Simulation summary

α-cristobalite SiO2(101) with 4.9 single silanols per nm², band of the bend of OH bonded to Si (mixed with the Si-O stretch of OH bonded to Si; the 3rd highest in wavenumber of 3 such; one mode per cell) at the reacting site after the step O-H* + SiMe2(NMe2)2 → O-SiMe(NMe2)2* + CH4, 1.6 nm² cell by r2SCAN+rVV10 (remark: the product may have lower forms) -> band composition (share of the assigned motion) 53 %